DFT results

isolated neutral N–Ca diatomic system, lowest electronic state found | scalar-relativistic r²SCAN | highest occupied orbital energy (0.1 Å apart): -3.06 eV | highest occupied orbital energy (0.125 Å apart): -2.33 eV | highest occupied orbital energy (0.15 Å apart): -2.02 eV | highest occupied orbital energy (0.2 Å apart): -2.06 eV | highest occupied orbital energy (0.25 Å apart): -2.27 eV | highest occupied orbital energy (0.3 Å apart): -4.22 eV
an isolated pair of neutral Co and Pt atoms, lowest electronic state found, classical scattering by the repulsive part of the potential, by centre-of-mass energy | scalar-relativistic PBE0 (remark: not checked against measurements) | momentum-transfer cross section (at 100 eV): 4.18 Å² | momentum-transfer cross section (at 300 eV): 2.73 Å² | momentum-transfer cross section (at 1000 eV): 1.59 Å² | momentum-transfer cross section (at 3000 eV): 0.896 Å²
gas-phase dissociative electron attachment e⁻ + Ru(CO)4(SMe2) → Ru(CO)4⁻ + Me2S | r²SCAN-D4//ωB97X-D3(BJ) (remark: not checked against measurements) | thermochemical threshold energy at 0 K: -0.95 eV
α-cristobalite SiO2(101) slab with single (Q3) silanols at a coverage of 4.9 nm⁻², C atom (in CH4GaO; bonded to 3 H and Ga) of the adsorbed product of the step O-GaMe2* + H2O → O-GaMe(OH)* + CH4 (earlier: GaMe3 binds at O-H and loses Me as CH4), coverage 0.61 per nm² | HSE06 ΔSCF on r²SCAN+rVV10 geometries (remark: not checked against measurements; the product may have lower forms) | core-level C 1s binding-energy shift (relative to C bonded to 3 H and Ga in gaseous GaMe3): 0.44 eV
amorphous phase of In-Ga-Zn-O with 3:1:1 cation stoichiometry, In atom (bonded to 6 O; 2.79 Å from the defect) at interstitial H (charge +1; as a hydroxyl; nearest metals In at 2.6 Å, Zn at 2.7 Å, In at 2.7 Å, Ga at 2.7 Å and In at 2.8 Å) | DFT-r2SCAN (remark: such values missed their lab check, which had only other elements; a learned potential made the glass) | quadrupole coupling C_Q of ¹¹⁵In: -92 MHz | field-gradient asymmetry η: 0.62
Ta on Mo's site beside O on S's site in free-standing monolayer 2H-MoS2 | DFT-HSE06 (remark: the spin is unsure; such sites, shapes and spins missed their lab check) | net spin moment (charge +1): 2 μB
CH3CH2CH2C(ads) on Ir(111) | rev-vdW-DF2 | net Bader charge on the adsorbate: -0.21 e | work function change on adsorption (one adsorbate per 1.03 nm²): -0.57 eV | highest harmonic wavenumber of the adsorbate: 3014 cm-1
monoclinic indium gallium zinc oxide (InGaZnO4) in #10, Ga_i center, with its cations ordered, net spin 1 μB at charge +2 and 0 μB at charge +1, in a metastable form at charge +2 | HISS (remark: one charge is never the lowest (negative U); the same atoms are lower as another defect) | mass-weighted displacement ΔQ between the charge states (+2/+1): 1.77 amu^½ Å | largest displacement of an atom between the charge states (+2/+1): 0.12 Å
silicon oxycarbide (amorphous, 9 at% C, 0 at% H, model formula Si42C10O64), reaction Si-O + NH3 → Si-NH2 + H-O of one molecule with one Si-O bond, at one 1.66 Å bond picked as typical, with the attacked Si bonded to 3 O and 1 C, and the leaving O to 2 Si at an angle of 129° to the bond | PBE0-D3(BJ) on r²SCAN+rVV10 geometries (remark: barely checked against measurements; the glass is a bond-switching model; other bonds change too; probably about 0.2 eV too low, to judge by coupled cluster on molecules; includes the molecule's move from another atom, where it may react more easily) | activation barrier (from the molecule's lowest state beside the bond): 1.98 eV
NiP3 in Im-3, r2SCAN structure | DFT-HSE06 | ballistic conductance per area (across the (001) plane): 0.327 ×10¹⁵ S/m² | ballistic conductance per area (across the (110) plane): 0.351 ×10¹⁵ S/m² | ballistic conductance per area (across the (111) plane): 0.357 ×10¹⁵ S/m²
clean (0001) surface of β-Si3N4, Cl atom (in BCl2; bonded to B) of reacted BCl3 (split into BCl2 (on N and Si) and Cl (on Si)), coverage 0.67 per nm² | PBEsol ΔSCF on r²SCAN+rVV10 geometries (remark: its lab check passed, but had no case like this; the surface is metastable, as it has a lower form; other products may be lower) | core-level Cl 2p3/2 binding energy (from the vacuum level of the adsorbate-free surface, calibrated to one measured line): 206.26 eV
Pca2₁ Hf0.5Zr0.5O2 with 18.8% Ti on the cation sites, stress-free, one quasi-random Hf13Zr13Ti6O64 cell, uniform polarization reversal with the polar and spacer layers swapping roles | DFT-PBEsol (remark: not checked against measurements) | switching barrier: 42.0 meV per formula unit | energy of the reversed state relative to the start, with the dopants left in place: -5.9 meV per formula unit | spontaneous polarization (half the charge switched along c): 48.7 μC/cm²
clean Si(001)-2×1, with its top two layers of Ge, reaction Si2H6(g) → SiH3* + SiH3* (dissociative adsorption; the two halves go to neighbouring atoms of two dimers in one row) at whichever two nearby dimer atoms give the lowest path (bare Ge and bare Ge), 2.36 nm² cell | RPBE//r²SCAN+rVV10 (remark: r2SCAN+rVV10 missed its lab check on barriers) | activation barrier (from the adsorbed state): 0.95 eV | transition-state energy (relative to the separated reactants): 1.17 eV | reverse barrier: 1.87 eV | overall barrier (largest rise from any state to a later one): 1.17 eV
gas-phase ion-pair formation e⁻ + n-C3F7OCF=CF2 → CF2CFOCF2CF2⁺ (rearranged) + CF3⁻ + e⁻, parent molecule: perfluoro(propyl vinyl ether) | r²SCAN-D4//ωB97X-D3(BJ) (remark: not checked against measurements) | thermochemical threshold energy at 0 K: 10.19 eV
polar orthorhombic (Pca21) HfO2 with Si on 6.25% of the cation sites, (001) film at -3% biaxial strain, one quasi-random Hf30Si2O64 cell, uniform polarization reversal with the polar and spacer layers swapping roles | DFT-PBEsol (remark: not checked against measurements) | switching barrier: 79.1 meV per formula unit | energy of the reversed state relative to the start, with the dopants left in place: 0.0 meV per formula unit | spontaneous polarization (half the charge switched along c): 56.6 μC/cm²
the gas-phase dissociation NbF4(NCO)⁺ → NbF3(NCO)⁺ + F | ωB97M-V//ωB97X-D3(BJ) (remark: not checked against measurements) | dissociation energy at 0 K: 2.17 eV
isolated neutral As–Ba diatomic system, lowest electronic state found, spin-unrestricted | scalar-relativistic r²SCAN | net number of unpaired spins (2.2 Å apart): 1 | net number of unpaired spins (2.4 Å apart): 1
reaction CH2C* → CH2* + C* on Sc/Si-terminated ScSi(010) (axes c < a < b) | RPBE//rev-vdW-DF2 (remark: the program warned about an electronic state) | activation barrier from the adsorbed reactant: 1.79 eV
a free-standing (110) film of 6 cation layers cut from tetragonal (P42/nmc) ZrO2, indexed on a 3.6 × 3.6 × 5.2 Å cell, with 2 HCl taken up on each face per 26 Å² cell | r²SCAN+rVV10 (remark: not checked against measurements; it may have no barrier to the lower form; only metastable) | mean bond length of Cl bound to 1 cation (at the surface): 2.47 Å | mean Bader charge of Cl bound to 1 cation (at the surface): -0.65 e | mean bond length of O bound to 4 cations (at the surface): 2.22 Å | mean Bader charge of O bound to 4 cations (at the surface): -1.34 e | mean bond length of OH bound to 2 cations (at the surface): 2.13 Å | mean Bader charge of OH bound to 2 cations (at the surface): -0.67 e
the aqueous cleavage of the Si-O bond of SiH3-OSiH3 (a cluster model of hydrogen silsesquioxane) by F⁻, 3 further explicit waters, etchant at 1 mol/L, associative path | PBE0-D3(BJ)/SMD//B3LYP-D4 (remark: this method missed its lab check; rough, as its top isn't a saddle) | Gibbs energy barrier at 25 °C (largest rise from the reactants or any minimum reached first): 66.7 kJ/mol | log10 of the Eyring rate per bond in s⁻¹ (25 °C, 1 mol/L of etchant): 1.1
AlH3I(ads) → AlH2I(ads) + H(ads) on Al-terminated Al3Ta(110) | rev-vdW-DF2 (remark: this method missed its lab check) | activation barrier from the adsorbed reactant: 0.23 eV
Zn and Si co-doped wurtzite AlN (8.33% and 8.33% of cation sites, respectively), (0001) film at 0% biaxial strain, one quasi-random Al40Zn4Si4N48 cell, single domain | r²SCAN+rVV10 (remark: not checked against measurements) | piezoelectric constant e33: 1.40 C/m² | piezoelectric constant e31: -0.57 C/m² | piezoelectric constant e15: -0.31 C/m² | piezoelectric constant e31,f of a clamped film: -0.97 C/m²
W((CH3)3CN)(N(CH3)2)2 adsorbed on W(110) | RPBE//rev-vdW-DF2 (remark: the same calculation in rev-vdW-DF2 missed its lab check) | formation energy (against W(s), CH4(g), NH3(g) and H2(g)): 7.55 eV
4H-SiC in #186, Si_C center, on the quasi-cubic site of C, net spin 1 μB at charge +1 and 0 μB at charge 0 | HISS (remark: from an extrapolated curve; such barriers missed their lab check, and real ones can be far lower) | classical capture barrier from the configuration-coordinate curves (hole capture at charge 0): 0.00 eV
Mo(110), with half a layer of O in threefold hollows (2×1), C atom (bonded to 3 H and Si; one of 3 alike) of intact adsorbed SiHMe3, coverage 0.89 per nm² | r²SCAN on r²SCAN+rVV10 geometries (remark: at best metastable, as a reacted form is lower) | Bader charge of C (ground state): -0.80 e | range of the initial-state C 1s shifts over the like atoms (highest less lowest): 0.13 eV
cubic intermetallic Al3Zr in #221, Zr_i center, in an open site, not as a dumbbell, lowest such form found | r²SCAN + dilute-defect thermodynamics (remark: not checked against measurements) | effective (Arrhenius) formation energy at 300 °C (stoichiometric crystal): 3.47 eV | effective (Arrhenius) formation energy at 300 °C (0.2 at.% excess Al): 4.14 eV | effective (Arrhenius) formation energy at 300 °C (0.2 at.% excess Zr): 2.68 eV
fifth transition state in the aqueous cleavage of the Si-N bond of Si(NH2)2F-NHSiH3 (a cluster model of silicon nitride) by HCl, 3 further explicit waters, etchant at 1 mol/L, its parts already together, associative path; at this point: Si-N breaks | ωB97M-V/SMD//B3LYP-D4 | Si-N Wiberg bond order (bond to the leaving group): 0.13 | intrinsic atomic orbital charge on the central Si: 1.74 e | intrinsic atomic orbital charge on the leaving N: -0.99 e
electron-induced ion-pair dissociation of gaseous W(C2H4)(CO)4 into CO⁺ and W(C2H4)(CO)3⁻ | ωB97M-V//ωB97X-D3(BJ) (remark: not checked against measurements) | thermochemical threshold energy at 0 K: 14.22 eV
amorphous In-Ga oxide (In:Ga = 1:1), O atom (neighbours Ga at 1.88 Å (which has 4 O), In at 2.03 Å (4 O), In at 2.19 Å (5 O); 2.25 Å from the defect) at an O vacancy (charge +1; the missing O was bonded to 3 In and 1 Ga; nearest metals In at 1.9 Å, In at 2.1 Å, Ga at 2.4 Å, In at 2.6 Å and In at 3.8 Å) | DFT-r2SCAN (remark: a learned potential made the glass; this form is never the stable one in HSE06) | net s spin on the atom (in its PAW sphere): 0.006 electrons | net p spin on the atom (in its PAW sphere): 0.047 electrons
gaseous Rh(allyl)(CO)3, name: (allyl)tricarbonylrhodium | ωB97X-D3(BJ) | Hirshfeld charge on the Rh atom: 0.23 e | Hirshfeld charge on the allyl ligand: -0.10 e | least positive Hirshfeld charge on one carbonyl ligand: -0.05 e | most positive Hirshfeld charge on one carbonyl ligand: -0.03 e
CH3CH adsorbed on Al-terminated γ-TiAl(110) | r²SCAN+rVV10//rev-vdW-DF2 (remark: the same calculation in rev-vdW-DF2 missed its lab check; the slab's lower magnetic state isn't used) | formation energy (against CH4(g) and H2(g)): 1.41 eV
orthorhombic hafnium oxide (HfO2) in #29, Cd_Hf center, in the growth that favours it most, with chemical potentials relative to the elements of -1.42 eV for Cd and -9.15 eV for Hf | r²SCAN with HSE06 band edges (remark: not checked against measurements) | formation energy with Fermi level at valence band top (charge 0): 3.69 eV | formation energy with Fermi level at valence band top (charge -2): 5.73 eV | formation energy with Fermi level in mid gap: -0.35 eV